DFT results

SnCdNa2S4(0 0 1) (space group I-42m, no. 121), 13.1 Å thin film by PBE+D3(BJ) → electron affinity 5.44 eV
SiMoN2H4 (space group Amm2, no. 38), two-dimensional crystal, layer count 2 by HSE06@PBE → electron affinity 3.97 eV